Simulation summary

WNiBe (Pnma)
functional: DFT-PBE
density: 12.45 g/cm³
energy above competing phases: 107 meV/atom
cohesive energy: 5.83 eV/atom
states at Fermi level: 0.52 per eV per atom

CuFeO(PO4) (C2/c, monoclinic)
functional: r2SCAN+rVV10
largest altermagnetic splitting: 0.31 eV
mean altermagnetic splitting: 0.070 eV
lead of the best altermagnetic order over the best other: 17.9 meV per magnetic atom

HfOsAl2 intermetallic (Fm-3m, cubic)
functional: DFT-r2SCAN
volume: 15.6 Å³/atom

ScMgCu intermetallic (P-62m, hexagonal), spin polarisation off
functional: DFT-r2SCAN
density: 3.95 g/cm³
cohesive energy: 3.36 eV/atom
states at Fermi level: 0.835 per eV per atom

YbBe2 (Fd-3m)
functional: DFT-r2SCAN
energy of formation: 0.11 eV/atom

Pb2MnTeO6 (Fm-3m, cubic)
functional: r2SCAN+U
largest atomic moment: 4.16 μB
magnetisation: 0.00 T
lead of parallel spins over the best other order: -40 meV per magnetic atom

cesium thallium fluoride (CsTlF3) (C2/m, monoclinic)
functional: r2SCAN+rVV10
density: 6.17 g/cm³
energy above competing phases: 0 meV/atom
cohesive energy: 3.64 eV/atom

cadmium titanium tin oxide (CdTi2SnO6) (R-3, rhombohedral)
functional: DFT-r2SCAN
volume: 14.2 Å³/atom

calcium yttrium niobium oxide (Ca2YNbO6) (P2_1/c, monoclinic)
functional: r2SCANh
calculated least direct gap: 4.95 eV
density: 4.58 g/cm³
energy above competing phases: 9 meV/atom

niobium iridium boride (Nb3IrB3) (C2/m, monoclinic)
functional: DFT-PBE
density: 10.04 g/cm³
energy above competing phases: 44 meV/atom
cohesive energy: 7.44 eV/atom
states at Fermi level: 0.43 per eV per atom

rubidium copper scandium fluoride (Rb2Cu3ScF12) (P1, triclinic)
functional: DFT-r2SCAN
volume: 14.6 Å³/atom

platinum tin telluride (PtSnTe) (P2_1/c, monoclinic)
functional: r2SCAN+rVV10
net moment: 0.00 μB/atom

LaOs2Be2 (I4/mmm)
functional: r2SCAN+rVV10
largest atomic moment: 0.22 μB
magnetisation: 0.00 T
size of the spin polarisation at Fermi level: 0.0 %
lead of parallel spins over the best other order: -2 meV per magnetic atom

Na2NiTe2 (C2/m)
functional: r2SCAN+rVV10
density: 4.54 g/cm³
energy above competing phases: 105 meV/atom
cohesive energy: 3.08 eV/atom

actinium niobium oxide (AcNbO4) (I4_1/a, tetragonal)
functional: DFT-r2SCAN
density: 6.94 g/cm³
energy above competing phases: -105 meV/atom
cohesive energy: 6.98 eV/atom

Sc2IrHg intermetallic (Fm-3m, cubic)
functional: DFT-PBE
energy of formation: -0.65 eV/atom